First-principles data

| Compound | Symmetry | Theory | Quadrupole coupling size (Sb) [MHz] | Highest NQR line (Sb) [MHz] |
|---|---|---|---|---|
| Pb6BiSb2I3 | C2/m | r2SCAN+rVV10 | 63.4 | 19.0 |